[PBEsol (partly with r2SCAN force constants) + T-matrix and Boltzmann transport] 3C-SiC, P_Si, +1 charge state, 1 × 10²⁰ defects per cm³, excluding phonon scattering by free carriers (remark: the same calculation in r2SCAN missed its lab check on dopants that give free carriers): lattice thermal conductivity κL at 300 K in the mass-only approximation for defect scattering = 477 W/m-K